Calculated properties

the reaction CH2CC* → CH2* + C2* on Si-terminated MnP-type RhSi(011) (axes b < a < c) by rev-vdW-DF2 (remark: this method missed its lab check) -> intrinsic activation energy of the surface step, from the adsorbed reactant 1.26 eV